Compound & Symmetry & Functional & Remark & Formation energy per atom [eV atom⁻¹] \\
\hline
ZrHfGe & P4/nmm & BEEF-vdW & - & -0.58 \\
CoZrMg & Cmcm & PET-OMat-S (machine-learned potential) & - & -0.22 \\
lithium hexafluorostannate & P-31m & RPA@r2SCAN & - & -2.93 \\
Al3Pd & P2_1/m & PET-MAD-S 1.6 (machine-learned potential) & - & -0.41 \\
Mg2CdS3 & Cc & r2SCAN meta-GGA & - & -1.39 \\
ZnCu2AsS4 & I-42m & HSE06 hybrid DFT & - & -0.34 \\
HgLi2SiS3Se & Cm & r2SCAN+D3(BJ)-ATM & - & -1.00 \\
ZnBaAsI & R-3m & DFT-LDA & doubtful: it includes the strain energy of another functional's geometry & -1.11 \\